First-principles data

PBEsol predicts that ordered ScGa₀.₅Al₀.₅O₃ in #187 (-3.6% biaxial strain in the (0001) plane, other dimensions held) has a mean NN distance of 1.897 Å, a smallest first-neighbour distance of oxygen of 1.811 Å and a longest O bond length in the first coordination shell of 2.074 Å.
PBEsol predicts that Sn₃Sb₂ in #224 (on the lattice of Sn3As2) has a mean NN distance of 2.901 Å and an average nearest-neighbor distance at the 6-coordinate Sb site of 2.901 Å.
PBE gives MoP₂ (molybdenum diphosphide) in #12 (+1.12% shear strain between [010] and [001]) a mean NN distance of 2.401 Å, a smallest first-neighbour distance of molybdenum of 2.478 Å and a longest Mo bond length in the first coordination shell of 3.167 Å.
PBE predicts that a two-dimensional structure of Bi₂S₃ (bismuth(III) sulfide) has a mean NN distance of 2.796 Å, an out-of-plane distance between the outermost atoms of 6.639 Å, a unit-cell parameter a of 4.049 Å and an average distance from the S site to its first coordination shell of 2.873 Å.
PBE predicts that a two-dimensional structure of PtS₂ (platinum(IV) sulfide) has a mean NN distance of 2.403 Å, an out-of-plane distance between the outermost atoms of 2.463 Å, a unit-cell parameter a of 3.574 Å and an average nearest-neighbor distance at the 6-coordinate Pt site of 2.403 Å.
PBEsol predicts that ordered Ga₀.₇₅Al₀.₂₅Sb₀.₂₅P₀.₂₅As₀.₅ in #6 (+1.5% biaxial strain in the (001) plane, other dimensions held) has a mean NN distance of 2.458 Å, a smallest first-neighbour distance of aluminum of 2.412 Å and a longest Al bond length in the first coordination shell of 2.510 Å.
PBEsol predicts that InGa₂PSb₂ in #156 (on the lattice of Ga2InAsSb2) has a mean NN distance of 2.608 Å and an average nearest-neighbor distance at the 4-coordinate P site of 2.567 Å.
PBEsol gives ordered Rb₀.₄K₀.₆Cl in #12 (+2.4% biaxial strain in the (010) plane, other dimensions held) a mean NN distance of 3.279 Å, a smallest first-neighbour distance of rubidium of 3.340 Å and a longest Rb bond length in the first coordination shell of 3.444 Å.
PBEsol gives Li2HgPb in P63/mmc (on the lattice of Li2MgPb) a mean NN distance of 2.836 Å and an average nearest-neighbor distance at the 9-coordinate Hg site of 3.040 Å.
PBEsol gives ordered LiTa₀.₅Nb₀.₅O₃ in #148 (+2% biaxial strain in the (0001) plane, other dimensions held) a mean NN distance of 2.007 Å, a smallest first-neighbour distance of tantalum of 1.994 Å and a longest Ta bond length in the first coordination shell of 1.994 Å.
PBE predicts that Ta₃Cr₂HfN₆ in #25 (on the lattice of HfTi2Ta3N6) has a mean NN distance of 2.173 Å and an average nearest-neighbor distance at the 6-coordinate Cr site of 2.175 Å.
PBE gives Ni₃Sb in #225 (on the lattice of Ni3Al) a mean NN distance of 2.455 Å and an average nearest-neighbor distance at the 8-coordinate Sb site of 2.455 Å.